Computed values

When the point defect Mo_{Au} in Au (gold) (space group Fm-3m, No. 225) is calculated with RPBE (remark: the same calculation in PBEsol missed its lab check), the trace of the relaxation volume tensor is -0.8 Å^3, the dE_f/dε for biaxial strain in the (111) plane, tension positive is 4 meV/% and the formation energy change per unit tensile strain under [100] uniaxial stress is 0 meV/%. When the point defect Al_{Mg} in periclase (magnesia) (charge-state-specific ground-state geometry) is calculated with r2SCAN meta-GGA (remark: not checked against measurements), the charge-state +1 relaxation volume, Fermi level pinned to the valence band edge is -3.2 Å^3, the relaxation volume of the defect with charge +1, electron chemical potential at the CBM is 6.6 Å^3, the dE_f/dε_∥ ((001) biaxial strain, tension positive, charge state +1, EF = E_VBM) is 46 meV/% and the linear coefficient of E_f(ε) for uniaxial stress in the [110] direction, ε > 0 in tension, charge state +1, εF at the VBM is 22 meV/%. When the point defect Pdᵢ in monoclinic hafnia (space group P2₁/c, No. 14) (lowest-energy state along the hop path) is calculated with HSE06 hybrid DFT (remark: not checked against measurements), the charge-state +2 relaxation volume, Fermi level pinned to the valence band edge is 10.7 Å^3 and the relaxation volume of the defect with charge +2, electron chemical potential at the CBM is 10.8 Å^3. We ran r2SCAN meta-GGA on the point defect B_{C} in diamond (carbon) (charge-state-specific ground-state geometry) and found that its charge-state -1 relaxation volume, Fermi level pinned to the valence band edge is 1.8 Å^3, its relaxation volume of the defect with charge -1, electron chemical potential at the CBM is 1.0 Å^3, its dE_f/dε_∥ ((001) biaxial strain, tension positive, charge state -1, EF = E_VBM) is -89 meV/% and its linear coefficient of E_f(ε) for uniaxial stress in the [110] direction, ε > 0 in tension, charge state -1, εF at the VBM is -44 meV/%. When Y on Hf's site in HfZrO4 (space group Pc) (an ordered alloy, in its lowest form at each charge) is calculated with HSE06 hybrid DFT (remark: not checked against measurements), the charge-state -1 relaxation volume, Fermi level pinned to the valence band edge is 7.2 Å^3, the relaxation volume of the defect with charge -1, electron chemical potential at the CBM is 5.4 Å^3, the dE_f/dε_∥ ((001) biaxial strain, tension positive, charge state -1, EF = E_VBM) is -124 meV/% and the linear coefficient of E_f(ε) for uniaxial stress in the [100] direction, ε > 0 in tension, charge state -1, εF at the VBM is -13 meV/%. When the B_{Si}–As_{Si} complex in quartz (silicon dioxide) (space group P3₂21, No. 154) (charge-state-specific ground-state geometry) is calculated with HSEsol (remark: not checked against measurements), the charge-state +1 relaxation volume, Fermi level pinned to the valence band edge is -23.3 Å^3 and the relaxation volume of the defect with charge +1, electron chemical potential at the CBM is -6.6 Å^3. When the Oᵢ–Hᵢ complex in sapphire (aluminum oxide) (charge-state-specific ground-state geometry) is calculated with r2SCAN meta-GGA (remark: not checked against measurements), the charge-state -1 relaxation volume, Fermi level pinned to the valence band edge is 12.9 Å^3, the relaxation volume of the defect with charge -1, electron chemical potential at the CBM is 4.9 Å^3, the dE_f/dε_∥ ((001) biaxial strain, tension positive, charge state -1, EF = E_VBM) is -351 meV/%, the lowest slope of formation energy vs. tensile strain among defect orientations, uniaxial stress along [100], charge -1, Fermi level at the valence band maximum is -217 meV/% and the max. dE_f/dε over orientations (uniaxial stress ∥ [100], tensile ε > 0, q = -1, EF = E_VBM) is -77 meV/%. We ran DD-r2SCAN on Mn on Ga's site in CuAu-I ordered InGaAs2 (space group P-4m2) (an ordered alloy, in its lowest form at each charge) (remark: not checked against measurements) and found that its charge-state -1 relaxation volume, Fermi level pinned to the valence band edge is 4.3 Å^3, its relaxation volume of the defect with charge -1, electron chemical potential at the CBM is -11.7 Å^3, its dE_f/dε_∥ ((001) biaxial strain, tension positive, charge state -1, EF = E_VBM) is -1 meV/% and its sensitivity of the formation energy to tensile strain along [100] of the tetragonal unit cell with transverse directions stress-free, charge state -1, EF = VBM is 0 meV/%. When the point defect Si_{As} in cubic boron arsenide (space group F-43m, No. 216) (charge-state-specific ground-state geometry) is calculated with DD-r2SCAN (remark: not checked against measurements), the charge-state -1 relaxation volume, Fermi level pinned to the valence band edge is -2.0 Å^3, the relaxation volume of the defect with charge -1, electron chemical potential at the CBM is -1.0 Å^3, the dE_f/dε_∥ ((001) biaxial strain, tension positive, charge state -1, EF = E_VBM) is 29 meV/% and the linear coefficient of E_f(ε) for uniaxial stress in the [110] direction, ε > 0 in tension, charge state -1, εF at the VBM is 14 meV/%. When the point defect Mn_{Ga} in zinc blende gallium(III) phosphide (charge-state-specific ground-state geometry) is calculated with DD-r2SCAN (remark: not checked against measurements), the V_rel (q = 0) is 2.5 Å^3, the biaxial strain coefficient of the defect formation energy ((001) plane, tensile positive), lowest value over all orientations, charge state 0 is -83 meV/%, the max. slope of formation energy vs. (001) biaxial tensile strain across orientational variants of the defect, charge 0 is 17 meV/%, the lowest slope of formation energy vs. tensile strain among defect orientations, uniaxial stress along [110], charge 0 is -40 meV/% and the strain derivative of the defect formation energy for uniaxial stress along [110] (tensile strain positive), charge state 0, maximum over defect orientations is 8 meV/%. We ran r2SCAN meta-GGA on the point defect V_{Al} in Al₃Ni₅ (space group Cmmm, No. 65) (Wyckoff 4j Al site, lattice parameter a smaller than b) and found that its relaxation volume in a 192-site supercell is -6.3 Å^3 and its distance from the vacancy to the nearest Ni atom is 2.33 angstrom. We ran r2SCAN meta-GGA on the point defect Caᵢ in 4H-silicon carbide (lowest-energy state along the hop path) (remark: a rival form or path lies close; not checked against measurements) and found that its charge-state +2 relaxation volume, Fermi level pinned to the valence band edge is 19.9 Å^3 and its relaxation volume of the defect with charge +2, electron chemical potential at the CBM is 20.7 Å^3.